Crystal  Space group  Case  Theory  Remark  Semilocal electron affinity [eV]  Semilocal ionisation energy [eV]  observed
(110)-oriented monoclinic Ag2InGaTe2Se2 surface  C2  -  r2SCAN+rVV10  -  4.77  5.42  -
(110)-oriented cubic La3Cu3Sb4 surface  I-43d  -  r2SCAN+rVV10  about 1.0 eV more on a face of like energy  3.20  3.60  -
FeGeSi30  P1  (010) surface  r2SCAN+rVV10  -  4.31  5.03  -
AlP  P-3m1  (0001) surface  r2SCAN+rVV10  -  4.37  5.42  -
(001)-oriented monoclinic CrSiTeO8 surface  P21/c  -  r2SCAN+rVV10  the crystal distorts in a learned potential  6.58  9.01  -
(010)-oriented orthorhombic TlSmMo2O8 surface  Pbcn  -  r2SCAN+rVV10  4f levels left out  3.27  6.60  -
Cs2Rb2BaSrTh2O8  P2  (001) surface  r²SCAN  about 1.6 eV more on a face of like energy  -1.77  1.62  -
Ga2Al2Ge4TeSe3  P2/m  (001) surface  r2SCAN+rVV10  -  3.82  4.74  -
(11-20)-oriented β-silicon nitride surface  -  -  r2SCAN+rVV10  -  1.12  6.09  Si3N4 (amorphous): electron affinity 2.1 eV
BaGe2O5  Cmce  (001) surface  r²SCAN  -  2.18  5.01  -
(20-1)-oriented monoclinic Sb2AsS2 surface  C2/m  -  r2SCAN+rVV10  -  4.02  4.15  -
(010)-oriented monoclinic PbTiO4 surface  C2/c  -  r2SCAN+rVV10  -  6.58  8.43  -